Computed values

Calculations on YZr2Cu9 (R-3m) with DFT (r2SCAN) yield a magnetic moment of 0.0 μB/atom. Calculations on C<sub>8</sub>H<sub>24</sub>F<sub>6</sub>N<sub>7</sub>NiP (P-1, #2) with r2SCAN+rVV10 yield a magnetic moment of 0.0 μB/atom. Calculations on Zr<sub>3</sub>Fe (Immm, #71) with DFT (r2SCAN) yield a magnetic moment of 0.0 μB/atom. With r2SCAN+U, we obtain for TlPu<sub>2</sub>O<sub>6</sub> (P312, #149) a magnetic moment of 0.0 μB/atom. With DFT (r2SCAN), we obtain for IrPd<sub>2</sub>Pt<sub>3</sub> (C2/m, #12) a magnetic moment of 0.0 μB/atom. With DFT (r2SCAN), we obtain for ThCr<sub>2</sub>Si<sub>2</sub> (I4/mmm, #139) a magnetic moment of 0.0 μB/atom. With DFT (r2SCAN), we obtain for Fe<sub>4</sub>GaAl<sub>5</sub> (Pmmm, #47) a magnetic moment of 0.0 μB/atom. With DFT (r2SCAN), we obtain for Rb<sub>3</sub>ZnO<sub>3</sub> (C2/m, #12) a magnetic moment of 0.1 μB/atom. Calculations on Eu2O2Br (C2/m) with DFT (r2SCAN) yield a magnetic moment of 2.6 μB/atom. With r2SCAN+U, we obtain for Mn<sub>2</sub>InTaO<sub>6</sub> (R3, #146) a magnetic moment of 0.0 μB/atom. Calculations on Co<sub>3</sub>Ni<sub>2</sub>Rh (Fddd, #70) with DFT (r2SCAN) yield a magnetic moment of 1.3 μB/atom. With DFT (r2SCAN), we obtain for La<sub>4</sub>Si<sub>2</sub>Sb (I-42d, #122) a magnetic moment of 0.0 μB/atom. With DFT (r2SCAN), we obtain for LiCe<sub>2</sub>NiS<sub>5</sub> (Cmc2<sub>1</sub>, #36) a magnetic moment of 0.0 μB/atom. Calculations on TiCr5 (Cmmm) with DFT (r2SCAN) yield a magnetic moment of 0.3 μB/atom. With DFT (r2SCAN), we obtain for Mo<sub>3</sub>Mn<sub>3</sub>N (Fd-3m, #227) a magnetic moment of 0.4 μB/atom. With r2SCAN+rVV10, we obtain for EuSnI<sub>4</sub> (C2/m, #12) a magnetic moment of 1.2 μB/atom.